{"formula": "Ir-Al compound IrAl3", "sg": "P6_3/mmc", "case": "decohesion between adjacent (0001) planes, Na3As prototype, non-planar (stepped) fracture path, in-plane cell vectors 8.53 and 8.53 Å at 60°", "xc": "RPBE on rescaled r2SCAN geometries", "remark": "not checked against measurements; may depend on the slab's thickness", "relaxed cleavage energy (sum over both faces, most stable structure found in r2SCAN) [J/m2]": 2.24}